RPBE//r2SCAN+rVV10 predicts that the ligand transfer F* + Sn(acac)2 → acac* + SnF(acac), which hands acac to a top Zr atom (originally bonded to 5 F and 3 O) on fluorinated monoclinic ZrO2(-111), with 18.0 F per nm² (1.33 nm² cell) (remark: r2SCAN+rVV10 missed its lab check on barriers; a lower path may exist; a more strongly bound state lies off this path; the saddle covers only part of the step; the starting site has a lower form; the surface is metastable, as it has a lower form) has an overall activation barrier including product desorption (maximum energy increase from any state to a subsequent one) of 1.09 eV.